First-principles data

crystal, space group, system, method, remark, result
C₂SiTi(112̄0) slab, P3m1, 6.5 Å film, DFT-HSE06, -, calculated smallest direct gap 1.616 eV
CdF₆NiRb₂, Fm3̄m, "Cuᵢ⁰ center, 30-atom cell", DD-r2SCANH, not the ground state; doubtful, calculated widest gap near the Fermi level 3.179 eV
ClI₂Y₂, C2/m, "Hf_Y center (next to 1 Cl), 1 in 12", DFT (LDA), -, net spin moment of the cell 1 μB; largest spin moment on one atom 0.556 μB
H₃MgNi₂(110) slab, Cmce, 6.0 Å film, DFT-r2SCAN, -, surface energy 1.13 J/m²